First-principles data

crystal, space group, theory, shortest distance from Pt to its first shell of neighbours [Å], longest distance from Pt to its first shell of neighbours [Å]
PtNiGeSi, #11, r2SCAN meta-GGA, 2.415, 2.911
TaPtS4, #10, r2SCAN+D3(BJ), 2.419, 2.421
PtPdNi2Ge4, #6, DFT (PBEsol), 2.408, 2.891
CoPtNi6Si8, #6, DFT (PBEsol), 2.363, 2.779
NiPtCd2Al8, P2/m, DFT (PBEsol), 2.459, 2.590
CoPtGeSi, #4, DFT (PBE), 2.383, 2.955
PtAgCu4, #6, DFT (PBEsol), 2.590, 2.847
PtCuAl2, #10, DFT (PBEsol), 2.604, 2.831
Ru2Co4NiPt, #10, DFT (PBE), 2.584, 2.700
Pt2Pd2GeSi3, Pm, r2SCAN meta-GGA, 2.422, 3.005
Co2PtNiSi4, #6, DFT (PBEsol), 2.378, 2.808
ZrPtS4, #10, PBE+D3(BJ), 2.422, 2.447